Relaxed structures from a DFT study of the aqueous cleavage of the Ge-Si bond of Ge(SiH3)(OH)2-SiH3 (a cluster model of SiGe) by HF with acetic acid; 3 further explicit waters, its parts already together

They can include metastable forms and fragments. Learned potentials proposed many of the starting structures.

The reactants' complex (2 C, 1 F, 1 Ge, 19 H, 7 O and 2 Si atoms, singlet), relaxed in B3LYP-D4 in a continuum of water:
32
pbc="F F F"
O 0.873 -0.57 0.441
Ge 1.284 0.691 -0.825
O -0.214 1.72 -1.013
Si 3.087 2.039 0.029
Si 1.408 -0.588 -2.852
F 0.376 0.357 2.929
C -1.637 -4.582 -0.412
C -1.277 -3.164 -0.072
O 0.019 -2.927 -0.095
O -2.112 -2.302 0.203
O -1.5 1.673 2.317
O -0.364 3.744 0.919
O -2.4 0.46 0.119
H 0.745 -0.23 1.356
H -0.231 2.475 -0.382
H 2.651 2.672 1.299
H 4.26 1.164 0.272
H 3.43 3.083 -0.967
H 2.421 -1.659 -2.692
H 0.074 -1.183 -3.115
H 1.792 0.31 -3.968
H -1.131 2.492 1.903
H -1.267 -4.818 -1.422
H -1.134 -5.266 0.29
H -2.722 -4.727 -0.367
H -2.209 -0.503 0.158
H -1.918 1.179 1.55
H -0.474 0.958 2.678
H -0.898 4.527 0.705
H 0.26 -1.964 0.147
H -1.66 0.846 -0.407
H 0.469 4.093 1.274

A reactant or product on its own (2 C, 1 F, 11 H and 5 O atoms, singlet), relaxed in B3LYP-D4 in a continuum of water:
19
pbc="F F F"
C -0.299 -0.973 3.253
C -0.501 -0.75 1.784
O -0.156 -1.576 0.932
O -1.072 0.399 1.496
F -1.506 0.991 -0.928
O 0.671 2.333 -1.731
O 1.76 -0.052 -2.463
O -0.44 -1.075 -1.604
H 0.361 -0.185 3.649
H 0.143 -1.959 3.437
H -1.264 -0.884 3.774
H -0.269 -1.378 -0.652
H -1.223 0.58 0.503
H -0.162 1.932 -1.38
H 1.094 2.753 -0.967
H 0.461 -0.771 -1.99
H 1.488 0.883 -2.259
H -0.969 -0.181 -1.43
H 1.882 -0.086 -3.424
